Computed values

crystal  symmetry  case  functional  result
GaBNP  P3m1  -  PET-OMat-S (machine-learned potential)  lowest zone-centre optic mode frequency (negative when imaginary) 153.8 1/cm
PbSnAsBi  R3m, rhombohedral  -  PET-MAD-S 1.6 (machine-learned potential)  lowest zone-centre optic mode frequency (negative when imaginary) 27.43 1/cm
Al3In  Pm-3m  +1.5% biaxial strain in the (111) plane  r2SCAN meta-GGA  lowest zone-centre optic mode frequency (negative when imaginary) 78.11 1/cm
Ge₃C₅  P4̄3m, cubic  -  GGA-PBEsol  lowest zone-centre optic mode frequency (negative when imaginary) 222.0 1/cm
Co₅NiSi₃  Amm2, orthorhombic  -  MACE-MPA-0 (machine-learned potential)  lowest zone-centre optic mode frequency (negative when imaginary) 85.25 1/cm
chalcopyrite LiInTe2  I-42d  -  PET-OMat-S (machine-learned potential)  lowest zone-centre optic mode frequency (negative when imaginary) 38.39 1/cm
MgZnO2  P3m1  -  PET-OMat-S (machine-learned potential)  lowest zone-centre optic mode frequency (negative when imaginary) 131.4 1/cm
ZrSn₃C₄  P4̄3m, cubic  uniaxially strained by +0.5% along [001]  GGA-PBEsol  lowest zone-centre optic mode frequency (negative when imaginary) 125.2 1/cm; one-third of the trace of the high-frequency dielectric tensor 11.17
PbMg₃S₂Se₂  Cmmm, orthorhombic  -  AM05  lowest zone-centre optic mode frequency (negative when imaginary) 68.01 1/cm
4H-Cu  P63/mmc  -  GGA-PBEsol  lowest zone-centre optic mode frequency (negative when imaginary) 78.94 1/cm
NbMoRuCo  Pmmm, orthorhombic  -  DFT-LDA  lowest zone-centre optic mode frequency (negative when imaginary) 101.3 1/cm
V2Ni  Fm-3m  at 12 GPa  PET-OMat-S (machine-learned potential)  lowest zone-centre optic mode frequency (negative when imaginary) 252.2 1/cm